| Crystal | Theory | η [%] |
|---|---|---|
| film of Ga14In22N36 with cadmium impurities (thickness = 700 nm, host doping = 1 × 10¹⁷/cm³) | drift-diffusion with HSE06 capture coefficients and PBE+U band edges corrected to HSE06 | 24.0 |